Q: What does DFT (PBEsol) give for orthorhombic Hf3SnO8 (Cmmm, #65) (remark: doubtful)?
A: The harmonic average of the effective mass of holes over crystal directions is 0.838 m_e.

Task: estimate the r2SCAN meta-GGA result for orthorhombic BiMoN3 (Ama2, #40) (uniaxial strain ∥ [100]: +2%).
Answer: harmonic average of the effective mass of holes over crystal directions 0.477 m_e, strain energy 3.679 meV per atom and stress along the uniaxial loading direction (positive for tension) 3.813 GPa

Task: estimate the DFT (PBEsol) result for orthorhombic MgZnGa2Al2O8 (Imm2, #44) (-1.5% (001) biaxial strain, out-of-plane dimension fixed) (remark: doubtful).
Answer: harmonic average of the effective mass of holes over crystal directions 1.989 m_e

Q: What does HSE12s+SOC give for monoclinic C6H8Cl2N2Pt (P2/c, #13) (remark: doubtful)?
A: The harmonic average of the effective mass of holes over crystal directions is 0.705 m_e.

Q: What does r2SCAN meta-GGA give for YTaN2O (P3221)?
A: The harmonic average of the effective mass of holes over crystal directions is 0.697 m_e and the E − E(P21/c) is 73.36 meV per atom.

Q: What does TASK give for monoclinic CdHgZn2Te4 (Pm, #6)?
A: The harmonic average of the effective mass of holes over crystal directions is 0.259 m_e.

Q: What does DFT (PBEsol) give for La2Zr2O7 (C2/m) (-1.5% biaxial strain in the (001) plane) (remark: doubtful)?
A: The harmonic average of the effective mass of holes over crystal directions is 1.582 m_e.

Task: estimate the DFT (PBEsol) result for K2NiF4-type dicalcium germanate.
Answer: harmonic average of the effective mass of holes over crystal directions 1.224 m_e